Calculated properties

- bare Cu(111) surface, surface Cu atom (bonded to 9 Cu, and to N of the adsorbate; 0.2 Å above the adsorbate-free surface's top heavy atom) beside reacted (3-dimethylaminopropyl)dimethylindium (split into C6H15InN (on Cu) and CH3 (on Cu)), adsorbed at an areal density of 1.14/nm²: PBEsol ΔSCF on r2SCAN+rVV10 geometries (remark: its lab check passed, but had no case like this; other products may be lower) Cu 2p3/2 core-level binding energy relative to E_F (calibrated against one experimental peak) 932.43 eV, Cu 2p3/2 chemical shift referenced to the substrate's own Cu 2p3/2 line -0.38 eV